DFT results

hydroxylated monoclinic ZrO2 (-111) facet with 4.5 μ-OH groups per nm², O atom (bonded to C and Al, and to Zr of the surface) of intact adsorbed AlMe2(OiPr), coverage 0.75 per nm² | r2SCAN+rVV10 (remark: a bond of the surface opens) | d(O–C) 1.45 angstrom | d(O–Al) 1.83 angstrom | d(O–Zr_surf) 2.22 angstrom | vertical offset Δz from the highest non-H atom of the pre-adsorption surface 0.9 angstrom
clean rutile TiO2(110) surface, O atom (in C2H3O2; bonded to C, and to Ti of the surface; one of 2 alike) of reacted acetic acid (split into C2H3O2 (on Ti) and H (on O)), coverage 0.87 per nm² | r2SCAN+rVV10 (remark: other products may be lower) | d(O–C) 1.27 angstrom | d(O–Ti_surf) 2.01 angstrom | vertical offset Δz from the highest non-H atom of the pre-adsorption surface 0.7 angstrom